Compound, Space group, Case, Theory, Remark, Substitution energy [eV]
Al₃N₂P, Cm, "Ge replacing Al (site 5 of 6), 1 in 36", MS1, doubtful: it includes the strain energy of another functional's geometry, 2.96
A15 Ta₃Au, Pm3̄n, "Hf replacing Ta, 1 in 24", DFT-PBEsol, -, -0.38
Ti₃TaAl₈, Amm2, "Ag replacing Ti (site 1 of 3), 1 in 9", DFT-r2SCAN, -, 1.86
In2Al2As3Sb, P3m1, "Se substituting for Sb, 1 in 4", DFT-HSE06, doubtful, -0.05
MoP2, Cmc21, "Li substituting for Mo, 1 in 12", DFT-HSE06, -, 2.63
Sn₄Ge₅Si₇, Cm, "Pb replacing Si (site 1 of 7), 1 in 14", DFT (LDA), doubtful: it includes the strain energy of another functional's geometry, 0.88
TaMoS₂Se₂, P3m1, "I replacing Se (site 1 of 4), 1 in 12", rVV10, -, 0.97
stannite-type Cu₂HgSnTe₄, -, "Zn replacing Hg, 1 in 4", r2SCAN+SOC, -, -0.55